DFT results

compound; space group; case; theory; result
Mg2CaNP; No. 123; -; PBEsol; "lowest q = 0 optical phonon frequency ν_opt (minus sign if imaginary) -134.1 cm-1; strong-absorption onset (α = 10 μm⁻¹) 1.534 eV; reflectance (589 nm) 33.34 %; refractive index n (λ = 589 nm) 3.602; k (589 nm) 0.659; refractive index n (λ = 193 nm) 1.404"
Ca3SSe2; P-3m1; at 2 GPa; PBEsol; "lowest q = 0 optical phonon frequency ν_opt (minus sign if imaginary) 105.3 cm-1; average κL at 300 K 10.22 W/(m·K); lattice contribution to the thermal conductivity normal to the c axis at 300 K 10.54 W/(m·K); κL along the c axis at 300 K 9.586 W/(m·K); isotopically pure lattice thermal conductivity κ_pure at 300 K, averaged over x, y and z 10.80 W/(m·K)"